Formula; Space group; System; Functional; Remark; Result
trigonal Co3Pd2; P3m1; Fe_Co (site 6 of 6), Fe doping level: 5.56%; PBEsol; -; "average DOS within approximately ±0.4 eV of the Fermi level 0.966 states/eV per atom; spin polarisation in the vicinity of the Fermi level -58.89 %; total spin moment ms of the cell 36.39 Bohr magnetons; highest spin moment of any atom 2.962 Bohr magnetons"
orthorhombic OsOCl2; Immm; F_O, 1 in every 9 substituted; LDA; doubtful; average DOS within approximately ±0.4 eV of the Fermi level 0.259 states/eV per atom
tetragonal Ti2Pt9Ge; P4/mmm; O_i^×, supercell size: 24 atoms; r2SCAN+D3(BJ)-ATM; -; average DOS within approximately ±0.4 eV of the Fermi level 0.553 states/eV per atom
monoclinic Sn2PN3; P21; -; SG4; -; average DOS within approximately ±0.4 eV of the Fermi level 0.146 states/eV per atom